Computed values

* tetragonal Zr₂RhPt₃Si₄ [P-4m2], neutral silicon vacancy (VSi) (site 3 of 3), 40-atom simulation cell, with respect to the elemental phases: HSE06 (remark: doubtful: it includes the strain energy of another functional's geometry) formation energy E_f 4.00 eV
* In2Ga5As6Sb [Cm], neutral As vacancy (site 4 of 6), 42-atom cell, from the pure elements: BEEF-vdW (remark: doubtful: it includes the strain energy of another functional's geometry) formation energy E_f 2.12 eV